crystal; symmetry; case; theory; remark; result
BiSb; Pm-3m; -; DFT (PBEsol); doubtful; "density of states within about 0.4 eV of the Fermi level 0.617 states/eV per atom; energy of mixing from Sb and Bi in the Im-3m structure -1.703 meV/atom"
HfSe2; -; P substituting for Se in a sheet, 12.5% P; MS2; -; density of states within about 0.4 eV of the Fermi level 0.254 states/eV per atom